DFT results

Formula	Symmetry	Method	V/N [Å³/atom]
ordered Sn0.5Ge0.5As	I-42d	DFT-PBEsol	24
KHgBiBr3Cl3	P1	AM05	36
MgTiIrGa	F-43m	DFT-PBEsol	15
SrMgAu2Ga2	P-3m1	r2SCAN+SOC	21